First-principles data

With rev-vdW-DF2, we obtain for PbSi$_{6}$C$_{3}$ (space group R3m, #160) a calculated E$_{gap}$ of 0.0 eV.

With HSEsol, we obtain for a nanosheet of Au$_{2}$BrI a calculated direct band gap of 1.766 eV.

With TM, we obtain for CsSnSbBr$_{6}$ (space group P312, #149) an enthalpy of formation of -1.1 eV per atom.

Calculations on Li$_{3}$CrO$_{3}$H$_{3}$ (space group R3, #146) with TASK (remark: doubtful) yield a harmonic average of the effective mass of holes over crystal directions of 3.311 m0.

With r2SCAN+D3(BJ), we obtain for Mo$_{2}$Pt$_{2}$S$_{5}$Te$_{3}$ (space group P3m1, #156) an average volume per atom of 21 Å^3/atom.

With GGA-PBEsol, we obtain for In2ZnSiO4 (space group C2/m) (+4.5% biaxial strain in the (001) plane, other dimensions held) a reflectance at 589 nm of 48.99 %, a refractive index at a wavelength of 589 nm of 2.253, an optical constant k at λ = 589 nm of 2.662, a refractive index at a wavelength of 193 nm of 1.568 and an optical constant k at λ = 193 nm of 0.889.

Calculations on Ba$_{2}$CuO$_{3}$ (space group Immm, #71) (uniaxial strain ε = +2.4% along [010]) with GGA-PBEsol yield a calculated E$_{gap}$ of 0.0 eV.

With r²SCAN, we obtain for BaSrSTe (space group R3m) an enthalpy of formation of -2.2 eV per atom.